First-principles data

Q: What does HSE06 on r2SCAN geometries give for an O atom (bonded to 1 In and 2 Ga at 1.82 to 2.23 Å) in a-InGaZnO4 (quenched structure 7, no defects) (remark: such values missed their lab check; a learned potential made the glass)?
A: The electric quadrupole coupling constant C_Q of the O-17 nucleus is -3.07 MHz.

Task: estimate the HSE06 on r2SCAN geometries result for an O atom (bonded to 3 Ga; 2.93 Å from the defect) at an O vacancy (charge 0; the missing O was bonded to 2 Ga and 1 Zn; nearest metals Ga at 1.6 Å, Ga at 1.8 Å, Zn at 2.5 Å, Ga at 3.0 Å and Ga at 3.3 Å) in amorphous GaZnO_x (Ga/Zn = 5/1) (remark: such values missed their lab check; a learned potential made the glass).
Answer: electric quadrupole coupling constant C_Q of the O-17 nucleus 6.30 MHz

Task: estimate the r²SCAN result for an O atom (bonded to 3 Ga; 3.70 Å from the defect) at an O vacancy (charge +2; the missing O was bonded to 3 Ga; nearest metals Ga at 2.0 Å, Ga at 2.1 Å, Ga at 2.7 Å, Ga at 3.0 Å and Ga at 3.0 Å) in a-Ga2O3 (remark: such values missed their lab check; a learned potential made the glass).
Answer: electric quadrupole coupling constant C_Q of the O-17 nucleus 5.53 MHz and quadrupole asymmetry parameter η 0.14

Task: estimate the LAK on r2SCAN geometries result for an O atom (bonded to 3 In and 1 Zn; 3.91 Å from the defect) at an O vacancy (charge 0; the missing O was bonded to 3 In and 1 Zn; nearest metals In at 1.7 Å, In at 2.1 Å, Zn at 2.4 Å, In at 2.7 Å and Zn at 3.1 Å) in amorphous In-Ga-Zn-O (In:Ga:Zn = 4:2:3) (remark: such values missed their lab check; a learned potential made the glass; it may ionize in a larger cell).
Answer: electric quadrupole coupling constant C_Q of the O-17 nucleus -1.05 MHz